{"compound": "Rb5YbO4", "space_group": "Pmmn, #59", "method": "r2SCAN", "unsigned on-site spin magnetic moment (Yb, w/ SOC) [μB]": 0.86}
{"compound": "Fe3Pd6Au", "space_group": "P21/m, #11", "method": "r2SCAN", "unsigned on-site spin magnetic moment (Fe, w/ SOC) [μB]": 3.48, "net spin moment μ_S from a spin-orbit calculation [μB per formula unit]": 11.99}
{"compound": "RbNa2PuF6", "space_group": "R3, #146", "method": "r²SCAN+U", "unsigned on-site spin magnetic moment (Pu, w/ SOC) [μB]": 4.22, "net spin moment μ_S from a spin-orbit calculation [μB per formula unit]": 4.86}
{"compound": "MnAm6Ge2S14", "space_group": "P3, #143", "method": "r2SCAN", "unsigned on-site spin magnetic moment (Mn, w/ SOC) [μB]": 3.72, "unsigned on-site spin magnetic moment (Am, w/ SOC) [μB]": 5.77, "net spin moment μ_S from a spin-orbit calculation [μB per formula unit]": 40.05}
{"compound": "LiNpO2(PO4)", "space_group": "P-1, #2", "method": "r2SCAN", "unsigned on-site spin magnetic moment (Np, w/ SOC) [μB]": 0.73, "net spin moment μ_S from a spin-orbit calculation [μB per formula unit]": 0.93}
{"compound": "CoCr2Te4", "space_group": "C2/m, #12", "method": "r2SCAN", "unsigned on-site spin magnetic moment (Co, w/ SOC) [μB]": 1.55, "unsigned on-site spin magnetic moment (Cr, w/ SOC) [μB]": 3.22, "unsigned on-site spin magnetic moment (Te, w/ SOC) [μB]": 0.16, "net spin moment μ_S from a spin-orbit calculation [μB per formula unit]": 7.52}
{"compound": "Na3Rh2USe6", "space_group": "C2/m, #12", "method": "r2SCAN", "unsigned on-site spin magnetic moment (U, w/ SOC) [μB]": 2.02}
{"compound": "Tl2ZnPdF6", "space_group": "P4/mmm, #123", "method": "r2SCAN", "unsigned on-site spin magnetic moment (Pd, w/ SOC) [μB]": 1.25}
{"compound": "Mn2Pd9Au", "space_group": "P4/mmm, #123", "method": "r2SCAN", "unsigned on-site spin magnetic moment (Mn, w/ SOC) [μB]": 4.18}
{"compound": "Ba6AuIn2N", "space_group": "P21/c, #14", "method": "r2SCAN", "unsigned on-site spin magnetic moment (In, w/ SOC) [μB]": 0.36, "net spin moment μ_S from a spin-orbit calculation [μB per formula unit]": 1.98}
{"compound": "Rb2PtNp3O12", "space_group": "R-3m", "method": "r2SCAN", "unsigned on-site spin magnetic moment (Np, w/ SOC) [μB]": 0.92, "net spin moment μ_S from a spin-orbit calculation [μB per formula unit]": 0.95}
{"compound": "BiSc2OsO8", "space_group": "Cmmm, #65", "method": "r2SCAN", "unsigned on-site spin magnetic moment (Os, w/ SOC) [μB]": 0.42}
{"compound": "TiCoPdSn", "space_group": "I-4m2, #119", "method": "r2SCAN", "unsigned on-site spin magnetic moment (Ti, w/ SOC) [μB]": 0.23, "unsigned on-site spin magnetic moment (Co, w/ SOC) [μB]": 1.53, "net spin moment μ_S from a spin-orbit calculation [μB per formula unit]": 1.22}
{"compound": "Nb14FeIr", "space_group": "P4/mmm, #123", "method": "r2SCAN", "unsigned on-site spin magnetic moment (Fe, w/ SOC) [μB]": 2.31, "net spin moment μ_S from a spin-orbit calculation [μB per formula unit]": 0.77}
{"compound": "PaHBr2", "space_group": "R3m, #160", "method": "r²SCAN+rVV10", "unsigned on-site spin magnetic moment (Pa, w/ SOC) [μB]": 1.08, "net spin moment μ_S from a spin-orbit calculation [μB per formula unit]": 1.94}
{"compound": "NaBiCo2F8", "space_group": "Cmmm, #65", "method": "r²SCAN+U", "unsigned on-site spin magnetic moment (Co, w/ SOC) [μB]": 2.63}
{"compound": "UGa2", "space_group": "P6/mmm, #191", "method": "r2SCAN", "unsigned on-site spin magnetic moment (U, w/ SOC) [μB]": 2.38}
{"compound": "VWFe", "space_group": "P4/nmm", "method": "r2SCAN", "unsigned on-site spin magnetic moment (V, w/ SOC) [μB]": 0.96, "unsigned on-site spin magnetic moment (W, w/ SOC) [μB]": 0.16, "unsigned on-site spin magnetic moment (Fe, w/ SOC) [μB]": 2.69, "net spin moment μ_S from a spin-orbit calculation [μB per formula unit]": 1.67}
{"compound": "CdUF6", "space_group": "Fm-3m, #225", "method": "r²SCAN+U", "unsigned on-site spin magnetic moment (U, w/ SOC) [μB]": 1.57, "net spin moment μ_S from a spin-orbit calculation [μB per formula unit]": 1.90}
{"compound": "AgCuHgF6", "space_group": "P42nm, #102", "method": "r2SCAN", "unsigned on-site spin magnetic moment (Ag, w/ SOC) [μB]": 0.27, "unsigned on-site spin magnetic moment (Cu, w/ SOC) [μB]": 1.05, "net spin moment μ_S from a spin-orbit calculation [μB per formula unit]": 1.99}
{"compound": "NiPt8", "space_group": "I4/mmm, #139", "method": "r2SCAN", "unsigned on-site spin magnetic moment (Ni, w/ SOC) [μB]": 1.09, "unsigned on-site spin magnetic moment (Pt, w/ SOC) [μB]": 0.18, "net spin moment μ_S from a spin-orbit calculation [μB per formula unit]": 2.40}
{"compound": "MnPd5Sb", "space_group": "P4/mmm", "method": "r2SCAN", "unsigned on-site spin magnetic moment (Mn, w/ SOC) [μB]": 4.24, "net spin moment μ_S from a spin-orbit calculation [μB per formula unit]": 4.55}
{"compound": "W2MnFe3", "space_group": "P63/mmc, #194", "method": "r2SCAN", "unsigned on-site spin magnetic moment (Mn, w/ SOC) [μB]": 2.97, "unsigned on-site spin magnetic moment (Fe, w/ SOC) [μB]": 1.76, "net spin moment μ_S from a spin-orbit calculation [μB per formula unit]": 2.11}
{"compound": "RbYbFeSe3", "space_group": "Cmcm, #63", "method": "r²SCAN+rVV10", "unsigned on-site spin magnetic moment (Yb, w/ SOC) [μB]": 0.25, "unsigned on-site spin magnetic moment (Fe, w/ SOC) [μB]": 3.38}
{"compound": "Ba2PtO4", "space_group": "I4/mmm, #139", "method": "r2SCAN", "unsigned on-site spin magnetic moment (Pt, w/ SOC) [μB]": 0.00, "net spin moment μ_S from a spin-orbit calculation [μB per formula unit]": 0.00}
{"compound": "Sr5Sn2Bi2", "space_group": "Cmce, #64", "method": "r²SCAN+rVV10", "unsigned on-site spin magnetic moment (Sn, w/ SOC) [μB]": 0.13}
{"compound": "Na3Np2VSe6", "space_group": "C2/m, #12", "method": "r2SCAN", "unsigned on-site spin magnetic moment (Np, w/ SOC) [μB]": 3.35, "unsigned on-site spin magnetic moment (V, w/ SOC) [μB]": 2.45, "net spin moment μ_S from a spin-orbit calculation [μB per formula unit]": 9.74}
{"compound": "TlMnScF6", "space_group": "P312", "method": "r²SCAN+U", "unsigned on-site spin magnetic moment (Mn, w/ SOC) [μB]": 4.28, "net spin moment μ_S from a spin-orbit calculation [μB per formula unit]": 5.00}
{"compound": "HfZrCuZn", "space_group": "P4mm", "method": "r2SCAN", "unsigned on-site spin magnetic moment (Hf, w/ SOC) [μB]": 0.17, "unsigned on-site spin magnetic moment (Zr, w/ SOC) [μB]": 0.29, "net spin moment μ_S from a spin-orbit calculation [μB per formula unit]": 0.89}
{"compound": "K2AcIrO6", "space_group": "C2/m", "method": "r2SCAN", "unsigned on-site spin magnetic moment (Ir, w/ SOC) [μB]": 0.64}
{"compound": "Fr2PuI6", "space_group": "Fm-3m, #225", "method": "r²SCAN+U", "unsigned on-site spin magnetic moment (Pu, w/ SOC) [μB]": 4.13}
{"compound": "BiCrAsO6", "space_group": "C2", "method": "r²SCAN+U", "unsigned on-site spin magnetic moment (Cr, w/ SOC) [μB]": 1.69}